Simulation summary

* YNbO4 (F-43m): HSE06 hybrid DFT formation energy -3.1 eV/atom
* KRbTeSe (P3m1, trigonal): WC formation energy -0.8 eV/atom
* Zn2ScAl3O8 (R-3m): HSE06 hybrid DFT formation energy -2.8 eV/atom
* Nb2CSb MAX phase (P6_3/mmc, hexagonal): RPA@r2SCAN formation energy -0.5 eV/atom
* Al5N4As (I-4m2): r2SCAN-L formation energy -1.1 eV/atom
* Ge2Si5C (Amm2, orthorhombic): HSE06 hybrid DFT formation energy 0.3 eV/atom
* SrMg5Te6 (C2/m, monoclinic): HSE06 hybrid DFT formation energy -1.1 eV/atom
* Ag2Ga2SeTe3 (C2, monoclinic): r2SCAN meta-GGA formation energy -0.4 eV/atom
* CdMgSSe (Pm, monoclinic): DFT (PBEsol) formation energy -1.0 eV/atom
* NbMnTe4 (P2/m, monoclinic): DFT-LDA (remark: doubtful: it includes the strain energy of another functional's geometry) formation energy -0.1 eV/atom
* Sr2PdTeO6 (C2/m, monoclinic): DFT-LDA formation energy -2.2 eV/atom
* CuTaO3 (R-3c, rhombohedral): r2SCAN meta-GGA formation energy -2.2 eV/atom
* NbVMoO8 (Cm, monoclinic): r2SCAN meta-GGA formation energy -2.4 eV/atom
* CdSnAsBi (I212121): DFT (PBEsol) formation energy 0.0 eV/atom
* MgHf3N4 (Pm-3m, cubic): PET-OMAD-S (machine-learned potential) formation energy -1.8 eV/atom
* Cu2InBTe4 (I-4, tetragonal): r2SCAN meta-GGA formation energy -0.1 eV/atom